Calculations on monoclinic (P21/c) HfO2 with Al on 6.25% of the cation sites and Nb on 6.25% of the cation sites (clamped to the polar phase's (001) plane at +2% biaxial strain, in its own lowest orientation, one quasi-random Hf28Al2Nb2O64 cell) with DFT (LDA) (remark: not checked against measurements) yield a pseudocubic lattice parameter, shortest axis of 5.034 Å, a middle pseudocubic lattice parameter of 5.040 Å and a longest pseudocubic lattice parameter of 5.282 Å. Calculations on Ag substituting for Ni at the (110) twin boundary in MnP-type NiSi (most stable site, one solute atom per 0.68 nm²) with DFT (r2SCAN) yield a distance between the silver solute and its closest silicon neighbor of 2.44 Å, a distance between the silver solute and its closest nickel neighbor of 2.66 Å, a Bader charge of the Ag solute of -0.35 e and a V_Vor(Ag solute) of 13.5 Å³. Calculations on an O atom (bonded to 1 In, 1 Ga and 2 Zn at 1.95 to 2.16 Å) in amorphous phase of In-Ga-Zn-O with 2:1:2 cation stoichiometry (pristine, quenched model 4) with LAK on r2SCAN geometries (remark: such values missed their lab check; a learned potential made the glass; the sign means little, as η is near 1) yield a C_Q (e²qQ/h) of ¹⁷O of 1.63 MHz. Calculations on a neutral Ge atom on Al's site in clean (11-20) surface of AlN (slab area 1.07 nm² per cell) with rev-vdW-DF2//r2SCAN+rVV10 (remark: r2SCAN+rVV10 missed its lab check; the reference has a trapped carrier, so it depends on that one's depth) yield a segregation energy from the fifth atomic layer to the top atomic layer (negative if favourable) of -2.20 eV, a segregation energy from the fifth atomic layer to the second atomic layer (negative if favourable) of -0.66 eV, a segregation energy from the fifth atomic layer to the third atomic layer (negative if favourable) of -0.47 eV and a segregation energy from the fifth atomic layer to the fourth atomic layer (negative if favourable) of -0.19 eV.